1. M'-type yttrium tantalate, Va_Y^{0} center, calculated in a cell of 24 atoms: GGA-PBE mean outward shift of the defect site's first shell of neighbours 0.159 Å, largest shift of a host atom 0.291 Å